Simulation summary

RPBE//rev-vdW-DF2 run on Al(N(CH3)2)2(EtCp)(a) → Al(N(CH3)2)(EtCp)(a) + N(CH3)2(a) on aluminum/Ru-terminated RuAl(110) (remark: this method puts whole depositions too far uphill; an adsorbate's ring lies on the surface, and has nearly left its metal) finished: reaction energy (each species adsorbed separately) = 0.47 eV
RPBE//rev-vdW-DF2 run on CH3C(CH2)OH(ads) → CH3C(CH)OH(ads) + H(ads) on the Ir(100) surface (remark: not checked against measurements) finished: reaction energy (each species adsorbed separately) = -0.23 eV
PBE0-D3(BJ) on r2SCAN+rVV10 geometries run on hydrogenated amorphous silicon-carbon alloy (a-SiC:H) with 42 at.% H (model composition Si40C44H60), reaction Si-H + HBr → Si-Br + H2 of one molecule with one Si-H bond, at one 1.49 Å bond picked for a low transition state, with the attacked Si bonded to 1 H and 3 C, and the leaving H to 1 Si (remark: the same calculation in r2SCAN+rVV10 missed its lab check on reaction energies; the glass is a bond-switching model) finished: reaction energy (from the free gas and the empty glass, with the by-product removed to the gas, negative if favourable) = -0.78 eV
RPBE//r2SCAN+rVV10 run on clean Sc2O3(111) slab with the bixbyite structure, ligand transfer O* + SO2Cl2 → O-SO2Cl* + Cl*, which hands Cl to a top Sc atom (originally bonded to 5 O), 1.67 nm² cell (remark: not checked against measurements; the ligand ends on another atom) finished: reaction energy (from the separated reactants to the product) = -1.71 eV, reaction energy (from the separated reactants to the product, at the best site found) = -2.10 eV
RPBE//rev-vdW-DF2 run on reaction Ni(dmap)* → Ni* + dmap* on Al/Ni-terminated NiAl(110) precovered with 5.3 Al(CH3) per nm², 0.94 nm² cell, dmap: 1-dimethylamino-2-propoxide (remark: this method puts whole depositions too far uphill; an adsorbed state may be short-lived) finished: reaction energy (each species adsorbed separately) = -1.14 eV
HSE06-D3(BJ)//r2SCAN+rVV10 run on α-AlF3(01-12) at its fivefold site, ligand transfer F* + Si(CH3)3(NMe2) → NMe2* + SiF(CH3)3, which hands NMe2 to a top Al atom (originally bonded to 5 F), 1.92 nm² cell (remark: not checked against measurements; the product has a lower form) finished: reaction energy (from the separated reactants to the separated products) = 1.07 eV, desorption energy of the gaseous product = 1.56 eV
rev-vdW-DF2//r2SCAN+rVV10 run on β-Si3N4(0001) terminated with 6.0 NH2/nm² and 6.0 NH/nm², etch step (*N)2(*NH)Si(NH2) + HF(g) + HF(g) → (*N)(*NH)SiF(NH2) + *NH + HF(g) (HF breaking the Si-N back bond (to *N), with a second HF as the proton's relay), 1.50 nm² cell (remark: not checked against measurements) finished: reaction energy (from the separated reactants to the separated products) = 0.76 eV, reaction energy (from the separated reactants to the separated products, at the best site found) = -0.27 eV, reaction energy (from the separated reactants to the adsorbed products, before desorption) = 0.47 eV
rev-vdW-DF2 run on the reaction HCHO* → CH2* + O* on Ru(0001) precovered with 2.5 acac per nm², 1.59 nm² cell, acac: acetylacetonate (remark: not checked against measurements) finished: reaction energy (each species adsorbed separately) = -0.95 eV
r2SCAN+rVV10//rev-vdW-DF2 run on surface reaction AlH3I* + Cu* → AlH2I* + CuH* on η2-CuAl(001) (setting b < c < a) with a mixed Al/Cu surface termination (remark: this method puts whole depositions too far uphill) finished: reaction energy (each species adsorbed separately) = -0.40 eV
rev-vdW-DF2 run on reaction Al(CH3CH(CH2)CH3)2Cl* → Al(CH3CH(CH2)CH3)Cl* + CH3CH(CH2)CH3* on Al-terminated D023-ZrAl3(110) (remark: this method puts whole depositions too far uphill) finished: reaction energy (each species adsorbed separately) = -0.24 eV
r2SCAN+rVV10//rev-vdW-DF2 run on the reaction CH2CHCH2* → CH2CHCH* + H* on Rh(100) (remark: not checked against measurements) finished: reaction energy (each species adsorbed separately) = -0.21 eV
optB88-vdW//rev-vdW-DF2 run on the reaction Al(C2H5)Cl2* → AlCl2* + C2H5* on Al/Cu-terminated θ-CuAl2(101) (remark: this method puts whole depositions too far uphill) finished: reaction energy (each species adsorbed separately) = 0.23 eV